Computed values

RuO2 (P42/mnm, no. 136), hydrogen interstitial migration, at the highest saddle for diffusion in three dimensions, H next to 1 O by DFT-r2SCAN (remark: run without spin, though r2SCAN would give the crystal moments) -> nearest H–O separation 1.00 angstrom, shortest distance from H to any O site of the undistorted host lattice 0.99 angstrom, jump length λ of the hydrogen atom 2.43 angstrom